| Compound | Symmetry | Theory | Result |
|---|---|---|---|
| orthorhombic CeCsF4 | Pnma | r2SCAN+U | depth of the opposite-spin VBM below the overall VBM 3.94 eV; opposite-spin CBM relative to the overall CBM 0.88 eV |
| orthorhombic Au3Ag2Cu2 | Cmmm | r²SCAN | theoretical fundamental gap including spin–orbit effects 0.00 eV |
| Lu2Co3Si5 | C2/c | r²SCAN | logarithmic derivative of the magnetic moment with respect to volume 4.70; bulk modulus (K) 155 GPa |
| triclinic C13H8AgF3N4O3S2 | P-1 | r2SCAN+rVV10 | elastic tensor component C44 9.8 GPa; elastic tensor component C55 20.7 GPa; elastic tensor component C66 22.7 GPa; elastic tensor component C14 13.5 GPa; elastic tensor component C15 -32.3 GPa; elastic tensor component C16 -36.8 GPa |